Calculated properties

## AuZn2 (Pnma)
DFT (r2SCAN) results
ε_2^inter(0.5 eV): 112
ε_2^inter(0.75 eV): 48
ε_2^inter(1 eV): 22
ε_2^inter(1.25 eV): 14
ε_2^inter(1.5 eV): 11
ε_2^inter(2 eV): 13

## NiAgAs2 (P-3m1)
DFT (r2SCAN) results
number of electrons in occupied 3d states per Ni atom: 8.8
mean energy of the filled nickel 3d states measured from the Fermi level: -2.50 eV
number of electrons in occupied 4d states per Ag atom: 9.8
mean energy of the filled silver 4d states measured from the Fermi level: -4.91 eV
number of electrons in occupied 4s states per As atom: 1.8
mean energy of the filled arsenic 4s states measured from the Fermi level: -11.29 eV

## BaAlBi₂ (#129)
r2SCAN+rVV10 results
average interband ε₂ between 800 and 2500 nm: 12

## Mg₁₄CrVO₁₆ (#47)
r2SCAN+U results
mean atoms-in-molecules (AIM) charge on Mg: 1.74 e
mean atoms-in-molecules (AIM) charge on Cr: 1.43 e
mean atoms-in-molecules (AIM) charge on V: 1.45 e
mean atoms-in-molecules (AIM) charge on O: -1.71 e

## La₃AgZn₈ (#160)
DFT (r2SCAN) results
mean atoms-in-molecules (AIM) charge on La: 1.19 e
mean atoms-in-molecules (AIM) charge on Ag: -0.36 e
mean atoms-in-molecules (AIM) charge on Zn: -0.40 e

## Ba2Au3InGa4 (P-4m2)
DFT (r2SCAN) results
density of states at the Fermi level: 0.47 per eV per atom

## BaCuGa₂Si (#44)
DFT (r2SCAN) results
plasma frequency ω_p: 4.16 eV
Fermi-surface rms average of v_F: 6.96 ×10⁵ m/s
interconnect figure of merit ρλ: 20.6 ×10⁻¹⁶ Ω m²
lowest Drude plasma frequency: 3.10 eV
maximum plasma frequency: 4.83 eV
best-axis ρλ: 15.2 ×10⁻¹⁶ Ω m²

## ZrO(SeO₄) (#15)
r2SCAN + spin-orbit coupling results
valence-band spin splitting: 0.00 meV
linear-in-k valence-band spin-splitting parameter: 0.00 eV Å
spin-orbit-induced spin splitting in the conduction band: 0.00 meV
spin-splitting parameter α of the conduction band: 0.00 eV Å